First-principles data

| compound | space group | method | ΔH_f [eV/atom] |
|---|---|---|---|
| LaAu₂Al₄Si | P4/nmm, #129 | DFT-r2SCAN | -0.67 |
| SrHfNi₁₀ | Pmmm, #47 | DFT-r2SCAN | -0.12 |
| NiCo₂O₆ | Cmce, #64 | r²SCAN+U+rVV10 | -0.76 |
| ZnAs4 | P21/c | DFT-r2SCAN | -0.06 |